Simulation summary

With vdW-DF-cx, we obtain for Zn3STeSe [Cc] (remark: doubtful: it includes the strain energy of another functional's geometry) a ΔHf of -0.58 eV per atom. Calculations on ordered Ta₀.₂₅Nb₀.₇₅P [No. 8] with DFT-PBEsol yield a ΔHf of -0.84 eV per atom. With DFT (r2SCAN), we obtain for Sc₄SiGeO₁₀ [No. 119] a ΔHf of -3.31 eV per atom. With r²SCAN+rVV10, we obtain for TiRuRhAl [No. 216] (remark: doubtful: it includes the strain energy of another functional's geometry) a ΔHf of -1.05 eV per atom. With vdW-DF-C09, we obtain for Sc5SnTe5 [C2/m] (remark: doubtful: it includes the strain energy of another functional's geometry) a ΔHf of -1.16 eV per atom. Calculations on LiFeN [Pmn21] with MACE-MPA-0 (machine-learned potential) yield a ΔHf of -0.37 eV per atom. With PET-OMAD-S (machine-learned potential), we obtain for Sc2SbS [R3m] a ΔHf of -1.46 eV per atom. With PET-OMAD-S (machine-learned potential), we obtain for LaYRhCu [No. 216] a ΔHf of -0.46 eV per atom. With DFT-PBEsol, we obtain for Sc4InGaN2 [P-6m2] a ΔHf of -1.30 eV per atom. Calculations on TaNb2Mo2W6 [Cm] with DFT-PBEsol yield a ΔHf of -0.08 eV per atom. Calculations on K₂TaNbO₆ [No. 225] with MS2 (remark: doubtful: it includes the strain energy of another functional's geometry) yield a ΔHf of -2.63 eV per atom. Calculations on TaMnGe [No. 189] with hybrid DFT (HSE06) (remark: doubtful: it includes the strain energy of another functional's geometry) yield a ΔHf of -0.15 eV per atom. Calculations on LaY₂Ag₆Al₆ [No. 69] with DFT-PBEsol yield a ΔHf of -0.34 eV per atom. Calculations on Ta₃Ga₂N [No. 213] with PET-MAD-S 1.6 (machine-learned potential) yield a ΔHf of -0.64 eV per atom. Calculations on IrPd₃Ge₂Si₂ [No. 6] with r²SCAN-L (remark: doubtful: it includes the strain energy of another functional's geometry) yield a ΔHf of -0.41 eV per atom. Calculations on CaB2SiO6 [R-3] with DFT-PBEsol yield a ΔHf of -2.80 eV per atom. With r²SCAN+D3(BJ), we obtain for ordered As₂Te₁.₅S₁.₅ [No. 8] a ΔHf of -0.06 eV per atom. Calculations on Ba₃CuIn [No. 12] with hybrid DFT (HSE06) (remark: doubtful: it includes the strain energy of another functional's geometry) yield a ΔHf of -0.17 eV per atom. With hybrid DFT (HSE06), we obtain for ScGeTe [P4/nmm] (remark: doubtful: it includes the strain energy of another functional's geometry) a ΔHf of -0.88 eV per atom. Calculations on Ta2Co3Cu3 [Cm] with DFT-PBEsol yield a ΔHf of -0.08 eV per atom. With r²SCAN+D4, we obtain for LaLu₃O₆ [No. 8] a ΔHf of -3.80 eV per atom. Calculations on La3Pt2NiSn3 [P-62m] with hybrid DFT (HSE06) (remark: doubtful: it includes the strain energy of another functional's geometry) yield a ΔHf of -1.08 eV per atom. With DFT-PBEsol, we obtain for V₄Cr₄Mo [No. 8] a ΔHf of -0.08 eV per atom. With vdW-DF-cx, we obtain for LuScO3 [Pnma] (remark: doubtful: it includes the strain energy of another functional's geometry) a ΔHf of -3.78 eV per atom.